Computed values

DFT-r2SCAN gives B on an interfacial Si site (coincidence interface, Si-terminated CoSi₂(111) / Ta-terminated WC-type TaN(0001)) (solute on an Si site 1.2 Å from the interface, one per 0.86 nm², 7:12 cell match, 10.9° rotation, TaN strain -2.2% and -2.2%) (remark: not checked against measurements; an idealized interface, with no sites tried inside the TaN) a segregation energy relative to a substitutional site in bulk CoSi₂ (negative = favorable segregation) of -1.76 eV.